According to r2SCAN, Ti3HfCN3 (P4/mmm) (+1.5% uniaxial strain along [110]) has a unit cell dimension a of 4.358 angstrom, a unit-cell edge length c of 4.366 angstrom, a mass per unit volume of 7.534 g/cm^3, a mean distance to the closest neighbouring atom of 2.179 angstrom, a minimum distance from Hf to its nearest neighbors of 2.179 angstrom and a distance from Hf to its farthest first-shell neighbor of 2.183 angstrom.
According to r2SCAN, tetragonal FePt₁₂In₃ (P4/mmm, #123) has a unit cell dimension a of 3.988 angstrom, a unit-cell edge length c of 15.90 angstrom, a mass per unit volume of 18.00 g/cm^3 and a mean distance to the closest neighbouring atom of 2.784 angstrom.
At the r2SCAN level, PdNi2B (Cmcm) (-0.5% biaxial strain in the (001) plane) shows a unit cell dimension a of 2.951 angstrom, a unit-cell edge length b of 8.278 angstrom, a unit-cell edge length c of 6.724 angstrom, a mass per unit volume of 9.489 g/cm^3, a mean distance to the closest neighbouring atom of 2.087 angstrom and a minimum distance from Pd to its nearest neighbors of 2.255 angstrom.
At the r2SCAN level, tetragonal La₄SnSe₃ (I4/mmm, #139) (under uniaxial strain of -2.25% in the [110] direction) shows a unit cell dimension a of 6.215 angstrom, a unit-cell edge length c of 12.49 angstrom, a mass per unit volume of 6.276 g/cm^3, a mean distance to the closest neighbouring atom of 3.096 angstrom, a minimum distance from La to its nearest neighbors of 3.078 angstrom and a distance from La to its farthest first-shell neighbor of 3.169 angstrom.